Computed values

In on Hf's site near the interface of amorphous HfO2 on amorphous In2O3, 0.4 Å into the amorphous HfO2 from interface 1, at a site bonded to 6 O by TASK (remark: one site in one model; a metastable level in HSE06; not converged with the cell's size; the same calculation in HSE06 missed its lab check) -> Fermi level above the amorphous In2O3 VBM at which charge states 0 and -1 have equal formation energy 0.50 eV